DFT results

Calculations on tetragonal LiAlO<sub>2</sub> (P4mm) (same cell size and shape as LiGaO<sub>2</sub>) with HSE06 hybrid DFT yield a theoretical smallest direct gap of 2.650 eV.

Calculations on CdCl2-type CoCl<sub>2</sub> (R-3m) (uniaxial [11-20] strain of -1.6%) with r²SCAN+rVV10 yield a net moment of 1.00 μB/atom.

Calculations on an isolated sheet of AgP<sub>2</sub>BiTe<sub>6</sub> with revPBE+D3(BJ) yield a theoretical smallest direct gap of 0.687 eV.

With DFT (PBEsol), we obtain for tetragonal HfCoNiSi<sub>2</sub> (I-4m2) a net moment of 0.09 μB/atom.

With DFT (PBE), we obtain for FePd6Au (P4/mmm) a lattice constant a of 3.955 Å, a lattice constant c of 7.853 Å, a density of 12.05 g/cm³ and a mean distance to the nearest neighbour of 2.741 Å.

With DFT (PBE), we obtain for TmTbNi8Cd2 (R3m) an energy of formation of -0.36 eV/atom.

Calculations on Na2ZnSiO4 (Pc) (+2.4% biaxial strain in the (001) plane) with revPBE (remark: doubtful) yield a hole mass (harmonic mean over directions) of 4.902 m_e.

With DFT-LDA, we obtain for Ni4TiSnO8 (F-43m) (remark: not the ground state) a largest spin moment on one atom of 1.488 μB.